Computed values

Within harmonic transition-state theory on RPBE//rev-vdW-DF2, the surface reaction Ru(C2H5)(CO)_ads → Ru(C2H5)_ads + CO_ads over Ru(0001) is found to have a log10 of the forward rate coefficient in s⁻¹ at 200 °C of 10.5, a log10 of the forward rate coefficient in s⁻¹ at 300 °C of 11.0, a log10 of the forward rate coefficient in s⁻¹ at 400 °C of 11.3 and a base-10 logarithm of the per-site reverse rate constant in s⁻¹ at 300 °C and unit coverages of 7.5.